DFT results

| Crystal | Space group | Case | Theory | Remark | Result |
|---|---|---|---|---|---|
| 4H-silicon carbide | - | H interstitial, 4H polytype, +1 charge state, defect concentration 1×10²⁰ cm⁻³, free-carrier scattering neglected | r2SCAN + T-matrix and Boltzmann transport | this method missed its lab check on dopants that give free carriers; the defect's scattering is probably a little low; rough, as an atom is too loosely held to be harmonic | lattice thermal conductivity perpendicular to the c axis at 300 K 255 W/(m·K); c-axis lattice thermal conductivity κL at 300 K 201 W/(m·K) |
| indium gallium zinc oxide | R3m, #160 | Ti at the Ga position, ordered host, defect charge +1, defect density 1E20/cm³, carrier scattering of phonons omitted, direction-averaged | r2SCAN + T-matrix and Boltzmann transport | this method missed its lab check on dopants that give free carriers; the real, disordered material conducts heat much less well | κL (300 K, defect mass perturbation only) 24.6 W/(m·K) |